DFT results

Crystal	Space group	Functional	Remark	min[E$_{CB2}$(k) − E$_{CB1}$(k)] for k near the CBM (HSE06, up to 5 eV) [eV]
PrSbO$_4$	P2$_1$/c	hybrid DFT (HSE06)	without spin-orbit coupling	1.85